interstitial carbon at the 48.9° (1 -4 0)/(-10 -2 7) asymmetric Σ51 grain boundary in bcc Mo, site at rank 1 of 123 in descending stability according to a machine-learned interatomic potential, solute atoms per area 0.81 nm⁻² by GGA-PBEsol (remark: not checked against measurements) -> segregation energy from its most stable site in bulk Mo (negative if bound) -2.61 eV